Simulation summary

Formula  Symmetry  Case  Functional  Remark  Result  measured
Ge2CdS2Te  P-3m1, #164  -  GGA-PBEsol  -  hole effective mass m_h* harmonically averaged over directions 0.434 mₑ  -
PbCd4S5  Imm2, #44  -  LDA  -  hole effective mass m_h* harmonically averaged over directions 2.343 mₑ  -
Cs2PtC6N6  P-31m, #162  -  r²SCAN  doubtful  hole effective mass m_h* harmonically averaged over directions 5.567 mₑ  -
CuInTe2 (copper indium ditelluride)  Pm, #6  -  r²SCAN+D3(BJ)  -  hole effective mass m_h* harmonically averaged over directions 0.289 mₑ  CuInTe2 (chalcopyrite, I-42d): hole mass = 0.158 m_e (split-off, optical)
GeSb2Te4 (GST-124)  -  atomically thin sheet, uniaxial strain ε_xx = -1%, x ∥ shortest lattice vector  LDA  -  hole effective mass m_h* harmonically averaged over directions 0.229 mₑ  -
Se2S  P1, #1  -  r²SCAN+D3(BJ)  doubtful  hole effective mass m_h* harmonically averaged over directions 1.388 mₑ  -
SiSn  P3m1, #156  -  LDA  -  hole effective mass m_h* harmonically averaged over directions 0.133 mₑ  -
Ba3SrFe2O9  P-3m1  -  HSE  doubtful  hole effective mass m_h* harmonically averaged over directions 1.902 mₑ  -
Ca2BiI  R-3m, #166  -  r²SCAN  -  hole effective mass m_h* harmonically averaged over directions 0.431 mₑ; modulus of rigidity (Hill average) 14.79 GPa; Hill-averaged Young's modulus 37.26 GPa; stiffness matrix element C11 51.37 GPa; stiffness matrix element C12 17.45 GPa  -
C9H5N  P-1, #2  -  r²SCAN+rVV10  -  hole effective mass m_h* harmonically averaged over directions 3.085 mₑ  -
LuTiNO2  Imma  -  vdW-DF-C09  doubtful: the gap is so narrow that the bands may be inverted  hole effective mass m_h* harmonically averaged over directions 0.235 mₑ  -
chalcostibite copper antimony disulphide  -  ε = -3.6% along [010], all other strain components zero  GGA-PBEsol  -  hole effective mass m_h* harmonically averaged over directions 0.768 mₑ; strain energy per atom 10.07 meV per atom; σ (uniaxial, tension positive) -4.493 GPa  -